DFT results

Calculations on monoclinic Al1 Ca1 Ga1 La1 Si2 (C2/m, #12) with r²SCAN yield an average distance between Al and its 3 nearest neighbours of 2.416 Å and an average distance between Ga and its 3 nearest neighbours of 2.413 Å.
Calculations on monoclinic Al1 Hf2 N4 Y3 (Cm, #8) with r2SCAN+D3(BJ) yield an average distance between Al and its 3 nearest neighbours of 2.376 Å and an average distance between Y and its 3 nearest neighbours of 2.428 Å.
With r²SCAN, we obtain for triclinic ordered Al0.75Ga0.25O (P1, #1) an average distance between Al and its 3 nearest neighbours of 1.799 Å.
With r²SCAN, we obtain for orthorhombic Ag4 Al1 In3 Sc4 (Imm2, #44) an average distance between Al and its 3 nearest neighbours of 2.635 Å.
Calculations on In2AlGaN3As (Pm) with r²SCAN yield an average distance between Al and its 3 nearest neighbours of 1.931 Å and an average distance between Ga and its 3 nearest neighbours of 2.033 Å.